Simulation summary

## LaBi2FeO6 (R3), neutral Fe-on-Bi antisite (site 1 of 2), 30-atom cell, from the pure elements
DFT-PBEsol results
remark: doubtful
formation energy E<sub>f</sub>: 1.52 eV

## Si<sub>2</sub>GeN<sub>4</sub> (#11), neutral nitrogen-site vacancy (V<sub>N</sub>) (site 4 of 4), 28-atom cell, from the pure elements
DFT (LDA) results
formation energy E<sub>f</sub>: 5.74 eV

## ThCu<sub>2</sub>H<sub>2</sub> (#191), neutral hydrogen-site vacancy (V<sub>H</sub>), 30-atom cell, from the pure elements
r2SCAN+SOC results
remark: doubtful: it includes the strain energy of another functional's geometry
formation energy E<sub>f</sub>: 0.40 eV

## Hf<sub>2</sub>ZrTiS<sub>8</sub> (#10), neutral sulfur-site vacancy (V<sub>S</sub>) (next to 2 Hf and 1 Zr), 24-atom cell, from the pure elements
MACE-MPA-0+D3(BJ) (machine-learned potential) results
formation energy E<sub>f</sub>: 3.44 eV